DFT results

## (10-10) surface of wurtzite (P63mc) GaN, Δμ(H2O) = -1.0 eV vs. the isolated molecule at 0 K, lowest surface-energy termination found
r²SCAN+rVV10 results
remark: this method missed its lab check
excess surface energy: 0.54 J/m²